Computed values

Q: What does LAK on r²SCAN geometries give for an O atom (bonded to 2 In and 2 Zn; 3.92 Å from the defect) at interstitial H (charge -1; as H on metal; nearest metals Ga at 1.7 Å, Ga at 1.8 Å, Ga at 2.5 Å, In at 2.8 Å and Ga at 3.2 Å) in a-InGaZnO<sub>4</sub> (cooling rate 270 K/ps) (remark: such values missed their lab check; a learned potential made the glass; usually not the lowest form at this charge; includes a lasting rearrangement of the glass; the sign means little, as η is near 1)?
A: The quadrupole coupling C_Q of ¹⁷O is -2.07 MHz.